CuAu2TaTe4 (space group P4_2/n, No. 86) by r2SCAN => total magnetic moment per atom 0.00 μB per atom
(C2H6)(CH4)(HCl)2(PCl2F) (space group P-1, No. 2) by r²SCAN+rVV10 => total magnetic moment per atom 0.00 μB per atom
NdCrSe3 (space group Pnma, No. 62) by r2SCAN (remark: 4f moments left out) => total magnetic moment per atom 0.00 μB per atom
ScBC (space group P6_3/mmc, No. 194) by r2SCAN => total magnetic moment per atom 0.00 μB per atom
KLaMn2O6 (space group Fm-3m, No. 225) by r²SCAN+U => total magnetic moment per atom 0.00 μB per atom
FeSn2SbO8 (space group Cmmm) by r²SCAN+U => total magnetic moment per atom 0.00 μB per atom
LiGaGe2N4 (space group I-42m, No. 121) by HSE06 => total magnetic moment per atom 0.00 μB per atom
Ba2SnSbO6 (space group P4/mmm, No. 123) by r²SCAN+rVV10 => total magnetic moment per atom 0.00 μB per atom
Cd4InGaAs2S4 (space group Cm, No. 8) by r²SCAN+rVV10 => total magnetic moment per atom 0.00 μB per atom
Li11MgSi4 (space group P-43m, No. 215) by r2SCAN => total magnetic moment per atom 0.00 μB per atom
CaCo2As2 (space group I4/mmm, No. 139) by r2SCAN => total magnetic moment per atom 0.33 μB per atom
BeSnN2 (space group I-42d, No. 122) by r²SCAN+rVV10 => total magnetic moment per atom 0.00 μB per atom